compound	symmetry	case	method	remark	result	expt.
BiSe (bismuth monoselenide)	P21/c, monoclinic	-	PBE+D3(BJ)	-	heat of formation -0.19 eV atom⁻¹	BiSe (P-3m1): formation enthalpy -48.1 kJ/mol (298.15 K, direct synthesis calorimetry)
BaAu2	P6/mmm	-	PBE+D3(BJ)	-	average Fermi velocity 7.121 10⁵ m/s	-
Ba1 Fe2 Hf1 O6	P4/mmm, tetragonal	lattice parameters set to BaAl2HfO6 values	r²SCAN+rVV10	-	N(E) within ~0.2 eV of E_F 0.367 states/eV per atom; spin polarisation near the Fermi level -40.10 %; max. atomic spin moment m_s 2.414 μB	-
ordered MnS0.5Se0.5	C2/m, monoclinic	-0.8% [001] uniaxial strain	PET-OMat-S (machine-learned potential)	-	energy difference ΔE with respect to the unstrained lattice 0.193 meV per atom; σ (uniaxial, tension positive) -0.435 GPa	-
As2 Ga2 In1 Sb1	Imm2, orthorhombic	(001) biaxial strain, ε = +2%	DFT (PBEsol)	without LO-TO splitting	highest phonon wavenumber at q = 0 (without LO–TO splitting) 248 cm-1	-
ordered SrHf0.5Ti0.5O3	Fm-3m, cubic	(001) biaxial strain, ε = +0.8%	PET-MAD-S 1.6 (machine-learned potential)	-	volume 13.0 Å^3/atom	-
HfSn3S8	R-3m	-1.5% uniaxial strain along [1-100]	mBJ	-	m_h* (harmonic average over directions) 1.173 mₑ	-
RbK3Se2	P6/mmm	-	DFT (PBEsol)	-	theoretical density 2.520 g/cm3; avg. NN distance r_NN 3.418 Å; a-axis lattice constant 7.669 Å; lattice constant c 4.666 Å; avg. NN distance at the K site (2 neighbors) 3.216 Å	-